- monoclinic Sr2Ge3O8 [C2/m], Sr self-interstitial: r²SCAN with HSE06 band edges (remark: further charges may be stable) number of unpaired electrons in the +2 charge state 0.00, number of unpaired electrons in the +1 charge state 1
- La3SbO3 [C2/m], Sb vacancy: r²SCAN with HSE06 band edges number of unpaired electrons in the +2 charge state 1, number of unpaired electrons in the +1 charge state 0.00
- fergusonite YNbO4 [C2/c], O self-interstitial: r²SCAN with HSE06 band edges number of unpaired electrons in the +2 charge state 0.00, number of unpaired electrons in the +1 charge state 1, number of unpaired electrons in the 0 charge state 0.00, number of unpaired electrons in the -2 charge state 0.00
- monoclinic Y2OS2 [P21/c], Y vacancy defect, site multiplicity 4, Wyckoff letter e, coordinates 0.08 0.14 0.32: r²SCAN with HSE06 band edges (remark: further charges may be stable) number of unpaired electrons in the +3 charge state 0.00, number of unpaired electrons in the +1 charge state 0.00, number of unpaired electrons in the -2 charge state 1, number of unpaired electrons in the -3 charge state 0.00
- Rb2Li2SiO4 [P-1], N on O's site, site 2i at 0.14 0.36 0.61: r²SCAN with HSE06 band edges number of unpaired electrons in the +2 charge state 1, number of unpaired electrons in the +1 charge state 0.00, number of unpaired electrons in the 0 charge state 1, number of unpaired electrons in the -1 charge state 0.00
- chalcopyrite ZnSnP2, P self-interstitial: r²SCAN with HSE06 band edges number of unpaired electrons in the +1 charge state 0.00, number of unpaired electrons in the 0 charge state 1, number of unpaired electrons in the -1 charge state 0.00
- MgSc2S4 [Fd-3m], Co on Mg's site: r²SCAN with HSE06 band edges number of unpaired electrons in the +1 charge state 4, number of unpaired electrons in the 0 charge state 3, number of unpaired electrons in the -1 charge state 2
- alpha-Si3N4, Li dopant on a Si site, 6c (0.08, 0.51, 0): r²SCAN with HSE06 band edges number of unpaired electrons in the -3 charge state 0.00
- orthorhombic MgSiN2 [Pna21], Li on Mg's site: r²SCAN with HSE06 band edges (remark: further charges may be stable) number of unpaired electrons in the 0 charge state 1, number of unpaired electrons in the -1 charge state 0.00
- Sr3ZnPtO6 [R-3c], Co on Zn's site: r²SCAN with HSE06 band edges number of unpaired electrons in the +2 charge state 1, number of unpaired electrons in the 0 charge state 3
- trigonal BiB2O4F [P32], B vacancy defect, 3a position with (x, y, z) = (0.02, 0.4, 0.45): r²SCAN with HSE06 band edges (remark: further charges may be stable) number of unpaired electrons in the +3 charge state 0.00, number of unpaired electrons in the +2 charge state 1, number of unpaired electrons in the +1 charge state 2, number of unpaired electrons in the -1 charge state 0.00, number of unpaired electrons in the -2 charge state 1, number of unpaired electrons in the -3 charge state 0.00
- orthorhombic Y3O4Br [Cmcm], Mg dopant on an Y site, 4c (0, 0.38, 0.25): r²SCAN with HSE06 band edges number of unpaired electrons in the 0 charge state 1, number of unpaired electrons in the -1 charge state 0.00